Simulation summary

r²SCAN predicts that the (001) face of monoclinic V₃O₇ (trivanadium heptoxide) (C2/m) has a work function of 5.4 eV.